## Ta4BC [I422, no. 97], [001]–[100] shear strain: +4.5%
PBE results
density of states within about 0.2 eV of the Fermi energy: 0.506 states/eV per atom
ΔE vs. the undeformed cell: 12.50 meV/atom
shear component of the stress tensor: 6.727 GPa

## NbWN2Br2 [Cm]
r²SCAN+rVV10 results
density of states within about 0.2 eV of the Fermi energy: 0.256 states/eV per atom